{"compound": "ordered ZnS0.5Se0.5", "space_group": "P-4m2", "method": "DFT-PBE", "energy relative to the ordered R3m structure [meV atom⁻¹]": -2.481}
{"compound": "titanium(III) oxide (Ti2O3)", "space_group": "R-3c", "system": "on the lattice of In2O3", "method": "DFT-PBE", "computed direct band gap [eV]": 0.162}
{"compound": "rock-salt thallium bromide", "method": "PET-OMat-S (machine-learned potential)", "bulk modulus B [GPa]": 16, "experimental value": "TlBr (Pm-3m): bulk modulus = 22.5 GPa (298 K, adiabatic)"}
{"compound": "ordered InAs0.25Sb0.75", "space_group": "P-43m", "method": "PET-OMat-S (machine-learned potential)", "arithmetic mean of the Voigt and Reuss shear moduli [GPa]": 18.82, "Hill-averaged Young's modulus [GPa]": 48.33, "elastic constant C11 [GPa]": 52.97, "elastic constant C12 [GPa]": 29.39, "elastic constant C44 [GPa]": 25.75}
{"compound": "Lu2IrNi", "space_group": "Fm-3m", "method": "DFT-r2SCAN", "V/N [Å³/atom]": 18.2}
{"compound": "Ni5Ge3", "space_group": "C2/c", "method": "DFT-PBEsol", "V/N [Å³/atom]": 12.0}
{"compound": "silicon-III", "system": "+2% biaxial strain in the (001) plane", "method": "PET-OMAD-S (machine-learned potential)", "E_strained − E_unstrained [meV atom⁻¹]": 7.400, "average in-plane stress (σ_xx + σ_yy)/2 (tensile > 0) [GPa]": 3.277}
{"compound": "SnPb5Si2", "space_group": "P3m1", "method": "DFT-PBE", "ΔH_f [eV per atom]": 0.32}
{"compound": "Sr2ScNbO6", "space_group": "P4/mmm", "method": "DFT-HSE06", "computed direct band gap [eV]": 2.227}
{"compound": "Na3V6N11", "space_group": "P4bm", "method": "DFT (LDA)", "computed band gap [eV]": 0.77}
{"compound": "ordered Mg0.5Zn0.5Te", "space_group": "P3m1", "method": "SevenNet-l3i5 (machine-learned potential)", "arithmetic mean of the Voigt and Reuss shear moduli [GPa]": 14.76, "Hill-averaged Young's modulus [GPa]": 39.15, "elastic constant C11 [GPa]": 57.99, "elastic constant C12 [GPa]": 29.97, "elastic constant C13 [GPa]": 23.61, "elastic constant C33 [GPa]": 68.61}
{"compound": "Tl2TeCl6", "space_group": "Fm-3m", "system": "-1% uniaxial strain along [001]", "method": "PET-MAD-S 1.6 (machine-learned potential)", "remark": "without LO-TO splitting", "highest-frequency Γ mode without LO–TO splitting [cm⁻¹]": 303}
{"compound": "beta-Sn3N4", "space_group": "P63/m", "system": "-4.5% uniaxial strain along [0001]", "method": "DFT-PBEsol", "a-axis lattice constant [Å]": 8.940, "length of lattice vector c [Å]": 3.280, "ρ [g/cm^3]": 6.028, "average distance from each atom to its closest neighbor [Å]": 2.013, "min. N–1NN distance [Å]": 2.011, "first-shell N bond distance (max.) [Å]": 2.056, "experimental value": "unstrained Sn3N4 (γ, spinel, Fd-3m): density = 7.42 g/cm³"}
{"compound": "B2NAs", "space_group": "R3m", "method": "DFT-PBE", "N(E) within ~0.2 eV of E_F [states/eV per atom]": 0.032}
{"compound": "K2LiMnF6", "space_group": "Fm-3m", "method": "DFT-PBE", "N(E) within ~0.2 eV of E_F [states/eV per atom]": 0.439, "spin polarization near the Fermi level [%]": 100, "maximum atom-resolved spin moment [μ_B]": 3.578}
{"compound": "Mg3ScAg4", "space_group": "Im-3m", "method": "PET-MAD-S 1.6 (machine-learned potential)", "ΔH_f [eV per atom]": -0.20}
{"compound": "InBNAs", "space_group": "R3m", "method": "DFT-PBEsol", "remark": "doubtful: it includes the strain energy of another functional's geometry", "ΔH_f [eV per atom]": -0.11}
{"compound": "SnSi2", "space_group": "Fm-3m", "method": "DFT-PBE", "N(E) within ~0.2 eV of E_F [states/eV per atom]": 0.591, "mean carrier speed at the Fermi energy [10⁵ m/s]": 11.02}
{"compound": "ZrMoO5", "space_group": "Pm", "system": "-0.5% biaxial strain in the (010) plane", "method": "DFT-PBE", "directional harmonic mean hole mass ⟨1/m_h*⟩⁻¹ [m_e]": 1.976, "E_strained − E_unstrained [meV atom⁻¹]": 0.821, "average in-plane stress (σ_xx + σ_yy)/2 (tensile > 0) [GPa]": -1.511}
{"compound": "SnGeSi5C5", "space_group": "Cm", "method": "DFT-PBEsol", "V/N [Å³/atom]": 16.8}
{"compound": "SnSiC2", "space_group": "P3m1", "system": "P3m1 order with 25% unlike pairs", "method": "DFT-PBE", "a-axis lattice constant [Å]": 3.347, "length of lattice vector c [Å]": 11.04, "ρ [g/cm^3]": 5.300, "average distance from each atom to its closest neighbor [Å]": 1.985}
{"compound": "NiCu3", "space_group": "R-3m", "system": "+1% biaxial strain in the (0001) plane", "method": "CHGNet 0.3.0 (machine-learned potential)", "E_strained − E_unstrained [meV atom⁻¹]": 1.925, "average in-plane stress (σ_xx + σ_yy)/2 (tensile > 0) [GPa]": 2.580}
{"compound": "PdAu", "space_group": "R-3m", "system": "-1.5% biaxial strain in the (10-10) plane, other dimensions held", "method": "DFT-PBE", "N(E) within ~0.2 eV of E_F [states/eV per atom]": 0.628, "mean carrier speed at the Fermi energy [10⁵ m/s]": 5.250, "E_strained − E_unstrained [meV atom⁻¹]": 7.674, "average in-plane stress (σ_xx + σ_yy)/2 (tensile > 0) [GPa]": -5.093}
{"compound": "RuNiSi4", "space_group": "R-3m", "method": "SevenNet-l3i5 (machine-learned potential)", "elastic constant C11 [GPa]": 161.4, "elastic constant C12 [GPa]": 144.7, "elastic constant C13 [GPa]": 134.9, "elastic constant C33 [GPa]": 173.0, "elastic constant C44 [GPa]": 8.70}